Q: What does r2SCAN give for ZrHfO4 [P-4m2] (at 3 GPa)?
A: The electron band mass is 0.87 m_0.